Calculations on non-polar orthorhombic (Pbcn) Hf0.5Zr0.5O2 with Sc on 3.12% of the cation sites and H on 1.56% of the anion sites (stress-free, one quasi-random Zr16Hf15ScO63H cell) with HSE06 on r2SCAN+rVV10 geometries (remark: not checked against measurements) yield an energy relative to the polar Pca21 phase of 28.3 meV per formula unit.